First-principles data

hexagonal Ta3Be2N4 (P63/mmc, hexagonal) by r2SCAN → atomic volume 9.3 A^3/atom
rhombohedral TbPrTe2 (R-3m, rhombohedral) by r2SCAN+rVV10 → atomic volume 30.7 A^3/atom
orthorhombic NbTaCa2O4F2 (Pma2, orthorhombic) by r2SCAN → atomic volume 12.7 A^3/atom
hexagonal Os3Sc2Si (P63/mmc, hexagonal), (0001)-oriented surface by r2SCAN → surface formation energy 1.89 J/m2
MgSb2 (I4122), temperature: 300 by r2SCAN+rVV10 → maximum directional lattice thermal conductivity at 300 K from the Boltzmann transport equation with r2SCAN 4.23 W/(m·K), isotopically pure average lattice thermal conductivity at 300 K (r2SCAN, BTE) 3.50 W/(m·K), four-phonon scattering rate of heat-carrying phonons normalized to their total rate at 300 K (Boltzmann equation, r2SCAN functional) 11.5 %, Λ at κ_cum/κL = 0.5 (r2SCAN phonon BTE, 300 K) 51.9 nm, aa component of the lattice thermal conductivity tensor at 300 K (BTE with r2SCAN force constants) 3.08 W/(m·K), b-axis lattice thermal conductivity at 300 K from the Boltzmann transport equation with r2SCAN 3.08 W/(m·K)
cubic KTeO3 (Fm-3m, cubic), (100)-oriented surface by r2SCAN (remark: may be polar) → surface formation energy 0.47 J/m2
monoclinic CdNa4P2 (C2, monoclinic) by r2SCAN+rVV10 → density 2.86 g/cm3, cohesive energy per atom 2.29 eV atom⁻¹
rhombohedral W2Si3As3SeS3 (R3, rhombohedral) by r2SCAN+D4 → heat of formation -0.46 eV atom⁻¹
Ag2ZnSiTe4 (Pmn21) by r2SCAN → density 5.69 g/cm3, energy relative to the most stable decomposition products 16 meV/atom, cohesive energy per atom 2.83 eV atom⁻¹
cubic AlZn2Zr3N (Fd-3m, cubic) by r2SCAN → atomic volume 16.0 A^3/atom
orthorhombic Pd4La5S (Immm, orthorhombic) by PBEsol → net magnetization 0.00 μB/atom
cubic WSi2O7 (Pa-3, cubic) by r2SCAN → density 4.13 g/cm3, energy relative to the most stable decomposition products 50 meV/atom, cohesive energy per atom 6.41 eV atom⁻¹
Nb3Si2 (P4/mbm) by r2SCAN → electrical resistivity of a square nanowire 8 nm wide at 300 K (r2SCAN, with any SOC correction) 49.3 μΩ cm, Drude relaxation time at 300 K (r2SCAN, with any spin-orbit correction) 6.5 fs, r2SCAN Ziman electron-phonon resistivity at 77 K, SOC-corrected where applicable 5.76 μΩ cm, r²SCAN intraband plasma frequency with spin-orbit coupling correction, if any 4.08 eV, (1/ρ)(dρ/dT) of the phonon-limited resistivity at 300 K in r2SCAN with any SOC correction 0.379 % per K, r2SCAN electrical resistivity anisotropy ratio (max/min, including any SOC correction) 2.29
TiPtSi (F-43m) by r2SCAN → atomic volume 16.8 A^3/atom
orthorhombic Al3RhSrSi3 (Pmm2, orthorhombic) by r2SCAN → density 4.09 g/cm3, energy relative to the most stable decomposition products 33 meV/atom, cohesive energy per atom 4.50 eV atom⁻¹, DOS at the Fermi level 0.27 per eV per atom
tetragonal GaInTl2Te4 (P42/mcm, tetragonal) by r2SCAN+rVV10 → aa component of the lattice thermal conductivity tensor at 300 K (BTE with r2SCAN force constants) 0.29 W/(m·K), b-axis lattice thermal conductivity at 300 K from the Boltzmann transport equation with r2SCAN 0.29 W/(m·K), lattice thermal conductivity κL in the c direction at 300 K from the phonon BTE with the r2SCAN functional 1.06 W/(m·K), Λ at κ_cum/κL = 0.5 (r2SCAN phonon BTE, 300 K) 4.0 nm, isotopically pure average lattice thermal conductivity at 300 K (r2SCAN, BTE) 0.56 W/(m·K), four-phonon scattering rate of heat-carrying phonons normalized to their total rate at 300 K (Boltzmann equation, r2SCAN functional) 28.5 %
CdSn2O5 (C2/c), (001) surface by r2SCAN+rVV10 → surface formation energy 1.44 J/m2
Re2B3 (R-3m), (10-17) surface by r2SCAN+rVV10 → surface formation energy 3.69 J/m2
rhombohedral AlIrSi6 (R-3, rhombohedral) by r2SCAN → net magnetization 0.00 μB/atom
tetragonal ZnBe5As2Se3 (I-4m2, tetragonal) by r2SCAN+rVV10 → modulus of elasticity in shear 52 GPa, Young's modulus 129 GPa
cubic BiRbO3 (Pm-3m, cubic) by a learned potential, harmonic, on a structure that the potential relaxed and DFT didn't → lowest zone-center optical phonon frequency (MLIP, imaginary shown as negative) 119 cm^-1, ML-potential frequency of the top Gamma-point phonon excluding the LO shift 545 cm^-1, lowest phonon frequency at cell-doubling wavevectors from a machine-learning potential (negative if imaginary) 47 cm^-1, largest imaginary phonon frequency from a machine-learning potential (given as negative, 0 if none) 0 cm^-1, phonon ω_max (MLIP) 686 cm^-1, average phonon frequency from a machine-learning interatomic potential 236 cm^-1
Sc2S3 (Fddd) by phonons at Γ and the response to a field (r2SCAN) → static dielectric constant εs (AMSET input) 19.5, effective phonon energy for polar optical scattering 46 meV
PbC2NH8I2Br (P1) by optB86b-vdW → heat of formation -0.37 eV atom⁻¹
orthorhombic Al3GaN4 (Pmn21, orthorhombic) by HSE06 → net magnetization 0.00 μB/atom